Calculated properties

When monoclinic TiTaSi$_4$ (space group P2$_1$/m) (ε$_{biax}$ = -0.5% in the (001) plane) is calculated with LDA, the density of states within about 0.4 eV of the Fermi energy is 0.400 states/eV per atom, the E$_{strain}$ is 0.707 meV atom⁻¹ and the average in-plane normal stress (+ tensile, − compressive) is -1.467 GPa.
When trirutile Cr$_2$WO$_6$ (non-spin-polarized) is calculated with RPBE, the density of states within about 0.4 eV of the Fermi energy is 0.694 states/eV per atom.
Experimentally, MnPdSb (half-Heusler, F-43m) has an ordered moment of 3.95 μB (for Mn, spin moment only, XMCD sum rules). When half-Heusler MnPdSb (space group F$\bar{4}$3m) (AFM, alternating (001) planes) is calculated with AM05, the density of states within about 0.4 eV of the Fermi energy is 0.457 states/eV per atom and the largest atomic spin magnetic moment is 4.221 Bohr magnetons.
We ran GGA-PBEsol on MoVSn2S8 (space group C2/m) and found that its density of states within about 0.4 eV of the Fermi energy is 0.494 states/eV per atom.